Simulation summary

With r2SCAN+rVV10, we obtain for a neutral Ni-on-Al antisite defect (NiAl) in UNi4Al (No. 216) (24-atom cell, from the pure elements) a defect formation energy of 0.10 eV. Calculations on Ti2PtAl3 (No. 65) with rMS-RPBEl yield a density of states within about 0.2 eV of the Fermi level of 0.630 states/eV per atom. Calculations on LuAgSn (P63mc) with r2SCAN+SOC (remark: doubtful: it includes the strain energy of another functional's geometry) yield an energy of formation of -0.56 eV per atom. Calculations on the (001) surface of LuPO4 (I41/a) (13.7 Å film) with r²SCAN yield an electron affinity of 1.84 eV. Calculations on Ir replacing Co (IrCo) in Zr5CoSb3 (No. 193) (1 in 4) with SevenNet-l3i5 (machine-learned potential) yield a substitution energy of -0.74 eV. Calculations on a (010)-oriented LaRu2B2 surface (No. 70) (4.5 Å film) with HSE06 yield a work function of 3.50 eV. Calculations on vanadium replacing Si (site 5 of 5) in triclinic CaSi2O5 (1 in 8) with r2SCAN+rVV10 yield a substitution energy of 2.03 eV. With BEEF-vdW, we obtain for the (100) surface of Nb2RhCo2 (P4/mbm) (6.7 Å film) (remark: doubtful: it includes the strain energy of another functional's geometry) a surface energy of 2.66 J/m². With PBEsol+D3(BJ), we obtain for a (010)-oriented Hg3Zn2Se2Te3 surface (No. 8) (8.7 Å film) (remark: doubtful: it includes the strain energy of another functional's geometry) a surface energy of 0.47 J/m². Calculations on a neutral Pd-on-Mg antisite in SrMgPdSi2 (I-4m2) (25-atom cell, from the pure elements) with r²SCAN yield a defect formation energy of -0.72 eV. Calculations on Mo replacing Nb (MoNb) (site 3 of 6) in Nb14WPt (No. 65) (1 in 28) with r2SCAN+SOC yield a density of states within about 0.4 eV of the Fermi level of 0.957 states/eV per atom. With r²SCAN, we obtain for a (100)-oriented HfRh2Al5 surface (No. 139) (10.1 Å film) a work function of 4.59 eV.